- amorphous SiO2 with a surface OH density of 4.1 nm⁻², band of the Si-O stretch of O bonded to Ru and Si (the higher in wavenumber of 2 such; one mode per cell) at the reacting site after the step O-H* + O-Ru(EtCp)* → (O)2Ru* + EtCpH (earlier: Ru(EtCp)(dmpd) binds at O-H and loses dmpd as Hdmpd; dmpd = 2,4-dimethylpentadienyl), 1.5 nm² cell: DFT (PBEsol) (remark: such values missed their lab check in r2SCAN+rVV10; one small patch, and a learned potential made the glass; the product may have lower forms) ω_harm 991 1/cm
- freestanding (011)-oriented monoclinic HfO2 (P21/c) thin film with a thickness of 8 cation layers, with 1 × (3 O replaced by 2 N) on each face per 37 Å² cell: r2SCAN+rVV10 (remark: not checked against measurements) expansion (+) or contraction (−) of the 1–2 cation layer spacing relative to bulk (numbering starts at the outermost layer, both faces averaged) -10.1 %, expansion (+) or contraction (−) of the 2–3 cation layer spacing relative to bulk (numbering starts at the outermost layer, both faces averaged) -0.7 %, expansion (+) or contraction (−) of the 3–4 cation layer spacing relative to bulk (numbering starts at the outermost layer, both faces averaged) 0.0 %